Simulation summary

## gas-phase dissociative electron attachment e⁻ + BMe2(StBu) → BMe(StBu) + CH3⁻
PBE0-D3(BJ)//ωB97X-D3(BJ) results
remark: not checked against measurements
thermochemical onset at 0 K: 4.12 eV

## reaction Si2H6* + Cl* → SiH3SiH2* + HCl* on Si-terminated tetragonal WSi2(112)
optB88-vdW//rev-vdW-DF2 results
remark: not checked against measurements
ΔE of reaction with adsorbates at infinite separation: 0.65 eV

## OH-covered monoclinic HfO2(-111) (2.3 terminal OH nm⁻², 2.3 bridging OH nm⁻²), band of the symmetric C-H stretch of CH2 bonded to C and S (one mode per cell) at the reacting site after the step OH* + EtSH → SEt* + H2O, cell area 1.3 nm²
rev-vdW-DF2 results
remark: such values missed their lab check in r2SCAN+rVV10; the product may have lower forms
harmonic vibrational wavenumber ν̃: 2957 cm⁻¹

## β-Ga2O3 [C2/m], Sn on Ga's site, octahedral Ga site, charge +1, no free-carrier scattering, 1e20 defects/cm³, averaged over directions
r2SCAN + T-matrix and Boltzmann transport results
remark: this method missed its lab check on dopants that give free carriers; the defect's scattering is probably a little low
phonon heat conductivity at a temperature of 200 K: 28.7 W/(m K)
phonon heat conductivity at a temperature of 400 K: 12.8 W/(m K)
phonon heat conductivity at a temperature of 600 K: 8.34 W/(m K)

## decomposition step of surface-bound cyclic C(CH2CH3)(SiI2)CHCHCHCH to cyclic C(CH2CH3)(SiI)CHCHCHCH plus adsorbed I on Ni/Si-terminated NiSi(111)
r2SCAN+rVV10//rev-vdW-DF2 results
remark: not checked against measurements
ΔE of reaction with adsorbates at infinite separation: -0.59 eV

## clean GaN (10-10), reaction Zn(C2H5)2(g) → ZnC2H5* + C2H5* (dissociative adsorption; ZnC2H5 goes to the N atom and C2H5 to the Ga atom) at two top atoms that surface each other across a trough (bare Ga and bare N), 1.32 nm² surface cell
ωB97M-V//r2SCAN+rVV10 results
remark: not checked against measurements
E(product) − E(separated reactants): -2.29 eV

## indium-doped wurtzite AlN (8.33% of cation sites), 0 GPa, one Al44In4N48 quasirandom supercell, spatially uniform +P to −P switching through P6_3/mmc
r2SCAN+rVV10 results
remark: this method missed its lab check; real films switch at far lower fields
intrinsic switching field from the maximum slope of the energy path, forward: 33.8 MV/cm
backward-switching intrinsic Ec, from the steepest gradient of the energy–polarization path: 33.8 MV/cm

## additional F atom in a-Ti35Si22N43, in one cell, at the highest saddle of the easiest endless path, with nearby atoms Si 1.76, Ti 2.27, Ti 2.50, Ti 2.73 Å away, without zero-point energy
PBEsol on rescaled r2SCAN geometries results
remark: not checked against measurements; for H in metallic glasses such barriers are mostly above the measured ones; a learned potential made the glass
activation energy of permeability (per atom, from F2 gas): -1.51 eV
activation energy for diffusion Qd: 2.50 eV

## single gas-phase pair of neutral V and In atoms, lowest-lying state found, unrestricted orbitals
scalar-relativistic r2SCAN results
net number of unpaired electrons at 0.6 Å: 2
net number of unpaired electrons at 0.7 Å: 2
net number of unpaired electrons at 0.8 Å: 2
net number of unpaired electrons at 0.9 Å: 2
net number of unpaired electrons at 1 Å: 2
net number of unpaired electrons at 1.1 Å: 4

## amorphous InGaZnO4 of low density (5.53 g/cm³), In atom (neighbours O at 2.15, 2.15, 2.18, 2.22, 2.30 and 2.45 Å; H at 2.15 Å; nearest metal Zn at 2.93 Å; 2.15 Å from the defect) at interstitial H (charge 0; as H on metal; nearest metals Zn at 1.8 Å, In at 2.2 Å, In at 3.0 Å, Zn at 3.1 Å and Zn at 3.3 Å)
LAK on r2SCAN geometries results
remark: a learned potential made the glass; the structure isn't a minimum in HSE06; the isotropic part lacks core polarization; this form is never the stable one in HSE06
isotropic part of the ¹¹⁵In hyperfine tensor: -143 MHz
smallest-magnitude principal value of the ¹¹⁵In hyperfine tensor: -126 MHz
intermediate-magnitude principal value of the ¹¹⁵In hyperfine tensor: -149 MHz
largest-magnitude principal value of the ¹¹⁵In hyperfine tensor: -153 MHz

## asymmetric 41.0° grain boundary (1 -11 7)/(3 -3 1) (Σ57) in fcc Cu
PBEsol + Landauer transport results
remark: the same calculation in r2SCAN missed its lab check; a lower structure may exist
AR: 0.191 fΩ m²
electron reflection coefficient R (mean), (1 -11 7) side incidence: 18.7 %
electron reflection coefficient R (mean), (3 -3 1) side incidence: 17.6 %
conductance per area from the Landauer formula: 0.9488 ×10¹⁵ S/m²

## hydrogen diffusion from below toward the Ir(111) surface, θ_H = 15.5 nm⁻² (9 atoms/cell), least-bound atom, IS: lowest minimum at depth 2.15–4.3 Å, FS: lowest subsurface minimum at depth ≤ 2.15 Å, rest of the adlayer still adsorbed
r2SCAN+rVV10 on rescaled rev-vdW-DF2 geometries results
remark: not checked against measurements
overall activation barrier Ea (not ZPE-corrected): 0.27 eV

## Rh [Fm-3m], pair of nitrogen and oxygen interstitials, pair at 3.20 Å in a cell of 108 lattice sites, no bridging host atoms, 4 Rh in the first shell of N, 4 in that of O
r2SCAN results
remark: not checked against measurements
E_bind (> 0 attractive, < 0 repulsive): 0.213 eV

## gas-phase reaction Te(nPr)Cl → TeCl + nPr
a collision-limit estimate on ωB97M(2)//PBE0-D3(BJ) results
remark: not checked against measurements; spin-orbit coupling is treated only roughly
maximum possible log10 k∞ at 200 °C, k∞ in s⁻¹: -6.2
maximum possible log10 k∞ at 300 °C, k∞ in s⁻¹: -1.8
maximum possible log10 k∞ at 400 °C, k∞ in s⁻¹: 1.2

## the gas-phase reaction SiEt → Si + Et
ωB97M-V//PBE0-D3(BJ) results
bond dissociation energy at 298 K (as an enthalpy): 279.1 kJ mol⁻¹
ΔGr at 298 K and 1 bar: 239 kJ mol⁻¹
ΔGr at 500 K and 1 bar: 212 kJ mol⁻¹
ΔGr at 700 K and 1 bar: 185 kJ mol⁻¹

## neutral complex [Sn(HO2)(OH)3(H2O)2] in water, octahedral, singlet, ligand bound by 1 O, protonated at O; ligand, in any protonation state: peroxide
B3LYP-D4/C-PCM with 12 explicit outer waters results
average Sn–O(ligand) bond length: 2.088 Å
mean Sn–OH bond distance: 2.041 Å
d_avg(Sn–OH₂): 2.210 Å
count of donated hydrogen bonds to outer-sphere water: 5
number of hydrogen bonds accepted from outer-sphere water molecules: 6